Computed values

1. Nb2W2SSe7 (Pm): rev-vdW-DF2 (remark: doubtful: it includes the strain energy of another functional's geometry) E$_{form}$ -0.72 eV atom⁻¹
2. Nb2SC MAX phase (P63/mmc): PBE density of states within about 0.4 eV of the Fermi energy 0.434 states/eV per atom
3. InGaTeS (R3m): RPBE+D3 (remark: doubtful: it includes the strain energy of another functional's geometry) ΔH$_{mix}$ relative to InGaS$_{2}$ (R3m) and InGaTe$_{2}$ (R3m) 93.52 meV per atom
4. β-Y2Si2O7 (C2/m), neutral O interstitial, 33-atom cell: HSE06+D3(BJ)-ATM calculated largest gap near E$_{F}$ 6.493 eV, calculated energy gap between occupied and unoccupied states 6.493 eV
5. Ir2PtPdSi4 (Pm): MS2 density of states within about 0.4 eV of the Fermi energy 0.165 states/eV per atom
6. rock-salt germanium(II) telluride(100), slab thickness = 18.0 Å: PBE+rVV10L (remark: doubtful: it includes the strain energy of another functional's geometry) specific surface energy 0.30 J m⁻²
7. hexagonal ordered Si$_{0.5}$Sn$_{0.5}$(0001) (P-6m2), H-capped slab of thickness 7.0 Å: PBE surface energy referenced to the bulk and molecular H$_{2}$ 0.408 J m⁻²
8. SnGeO4 (C2): PBE+D3 E$_{form}$ -1.30 eV atom⁻¹
9. orthorhombic yttrium(III) oxide(010) (Pccn), slab thickness = 12.1 Å: r2SCAN IP 4.22 eV
10. orthorhombic GaTeCl (Pnnm), two-dimensional crystal, 1-layer: PBE+D3(BJ) IP 6.49 eV
11. orthorhombic titanium monosilicide(100) (Cmmm), slab thickness = 9.1 Å: LDA (VWN) (remark: doubtful: it includes the strain energy of another functional's geometry) specific surface energy 2.05 J m⁻²
12. orthorhombic ordered SnS$_{1.5}$Se$_{0.5}$ (Pmc2$_{1}$): PBE+D3(BJ) a-axis lattice constant 3.712 angstrom, b lattice parameter 6.419 angstrom, cell parameter along the c axis 11.74 angstrom, mass density 4.897 g/cm³, mean nearest-neighbour distance 2.607 angstrom, mean layer spacing 5.873 angstrom
13. Na4AsBr (I4/mmm), Te substituting for Br, 1 in 4: PBE a-axis lattice constant 6.853 angstrom, cell parameter along the c axis 7.674 angstrom, mean dopant–neighbour distance over the 8 closest atoms 3.092 angstrom, atomic volume change ΔΩ/Ω$_{0}$ 2.726 %
14. FeMoSi2 (P21), (100) surface, 13.9 Å film: PBEsol mean nearest-neighbour distance 2.337 angstrom, z$_{max}$ − z$_{min}$ of the slab's atomic positions 12.80 angstrom, smallest interatomic separation 2.252 angstrom
15. monoclinic ordered Hg$_{0.6}$Zn$_{0.4}$Se$_{0.2}$Te$_{0.8}$ (Cm): mBJ calculated band gap 0.65 eV
16. trigonal ZrSSe (P3m1), two-dimensional crystal, 1-layer: r2SCAN+D3(BJ) cleaving energy 0.34 J m⁻²